According to r²SCAN+rVV10, the reaction SiHCl(g) + H* → SiH2Cl* (insertion in a surface bond) at a surface Si atom on H-terminated Si(111) (cell area 1.15 nm²) has a length of the new Si-Si bond in the product of 2.34 Å and a length of the new Si-H bond in the product of 1.48 Å.
According to r²SCAN+rVV10, the reaction SiH2Cl2(g) → SiHCl2* + H* (dissociative adsorption) at two neighbouring top atoms (bare Si and bare Si) on otherwise H-saturated 4H-SiC(0001) (0.98 nm² supercell) has a length of the new Si-Si bond in the product of 2.46 Å and a length of the new H-Si bond in the product of 1.49 Å.
According to r²SCAN+rVV10, the reaction SiH4(g) + H* → SiH3* + H2(g) (exchange with a surface group; the molecule's Si atom gives one of its own H atoms to the leaving group, and takes the surface's) at a surface Si atom on H-terminated Si0.5Ge0.5(001)-(2×1) at the in-plane lattice parameter of Si (−2.0% strain) (2.36 nm² supercell) (remark: one random arrangement of the alloy) has a length of the new Si-Si bond in the product of 2.33 Å and a length of the new Si-H bond in the product of 1.49 Å.